First-principles data

gas-phase reaction Zr(NEtMe)(OMe)3 → Zr(OMe)3 + NEtMe by a collision-limit estimate on CCSD(T)//PBE0-D3(BJ) (remark: not checked against measurements) => upper limit of log10 k∞ (k∞ in s⁻¹) at 200 °C -19.2, upper limit of log10 k∞ (k∞ in s⁻¹) at 300 °C -12.2, upper limit of log10 k∞ (k∞ in s⁻¹) at 400 °C -7.3
WOF4 + HCl → WOClF3 + HF (gas-phase protonolysis) by ωB97M-V//ωB97X-D3(BJ) => Eckart tunneling correction factor for the highest transition state at 100 °C 1.1, Eckart tunneling correction factor for the highest transition state at 200 °C 1, Eckart tunneling correction factor for the highest transition state at 300 °C 1, Eckart tunneling correction factor for the highest transition state at 400 °C 1